r2SCAN meta-GGA gives a neutral O vacancy in CaCu2O3 [Pmmn] (site 4e at 0.25 0.08 0.59, O-rich) a formation energy of 2.72 eV. r²SCAN+rVV10 gives the neutral arsenic vacancy (V_As) in ordered InSb0.5As0.5 [P-4m2] (arsenic chemical potential at its upper limit) a formation energy of 2.65 eV. r2SCAN meta-GGA predicts that a neutral Ga vacancy in YMgGa [P-62m] (site 1a at 0 0 0, Ga-rich) has a formation energy of 2.48 eV. r2SCAN meta-GGA gives the neutral ruthenium vacancy (V_Ru) in SrRuO4 [I41/a] (ruthenium chemical potential at its upper limit) a formation energy of 6.19 eV. r²SCAN+rVV10 predicts that the neutral selenium vacancy (V_Se) in ordered InTe0.5Se0.5 [P-6m2] (selenium chemical potential at its upper limit) has a formation energy of 2.97 eV. r²SCAN+U predicts that the neutral oxygen vacancy (Vac_O) in monoclinic vanadium trioxide (Wyckoff position 8f (0.15, 0.4, 0.76), in the O-rich limit) has a formation energy of 6.06 eV. r²SCAN+rVV10 gives the neutral copper vacancy (V_Cu) in CuHg2GaTe4 [I-42m] (copper chemical potential at its upper limit) a formation energy of 0.10 eV. r²SCAN+rVV10 predicts that the neutral indium vacancy (V_In) in CdInAsS [R3m] (indium chemical potential at its upper limit) has a formation energy of 4.02 eV. r2SCAN meta-GGA gives the neutral boron vacancy (V_B) in Pd2B [Pnnm] (boron chemical potential at its upper limit) a formation energy of 0.53 eV. r2SCAN meta-GGA predicts that a neutral Ge vacancy in CaGeO3 wollastonite [P-1] (site 2i at 0.23 0.11 0.32, Ge-rich) has a formation energy of 8.71 eV. r2SCAN meta-GGA gives the neutral oxygen vacancy (V_O) in Gd5Lu3O12 [I212121] (8d site (0.11, 0.16, 0.38), O-rich conditions) a formation energy of 6.83 eV. r²SCAN+U predicts that the neutral oxygen vacancy (V_O) in PdCrO2 delafossite (oxygen chemical potential at its upper limit) has a formation energy of 4.70 eV.